crystal & space group & case & functional & result \\
\hline
niobium(IV) oxychloride (NbOCl$_2$) & Pmn2$_1$ & gap: HSE06, wavelength: 589, thickness: 500 & r2SCAN with independent particles and HSE06's gap & absorption coefficient at 589 nm 1.24 per μm; theoretical maximum solar cell efficiency for a film 500 nm thick 12.9 %; high-frequency dielectric constant ε$_∞$ in the independent-particle approximation 4.86 \\
BaCa$_3$TiN$_4$ & I4$_1$/a & - & r2SCAN with independent particles and HSE06's gap & absorption coefficient at 589 nm 0.00 per μm \\
boron trisulfide-I & - & - & r2SCAN with independent particles and HSE06's gap & absorption coefficient at 589 nm 0.00 per μm \\
ThHf$_3$O$_8$ & P-42m & - & an independent-particle absorption spectrum (r2SCAN, shifted to HSE06's gap) & absorption coefficient at 589 nm 0.00 per μm; birefringence at 589 nm 0.053; calculated energy of the absorption threshold above the fundamental gap 0.67 eV \\